Computed values

## Sr2PtCd3Ga4 [P-4m2]
r²SCAN+SOC results
density of states within about 0.2 eV of the Fermi level: 0.414 states/eV per atom

## ZrTiCN [R3m, rhombohedral], -0.8% uniaxial strain along [1-100]
r²SCAN results
density of states within about 0.2 eV of the Fermi level: 0.293 states/eV per atom
mean Fermi velocity: 6.778 10⁵ m/s
energy relative to the unstrained cell: 1.021 meV/atom
uniaxial stress, positive in tension: -3.548 GPa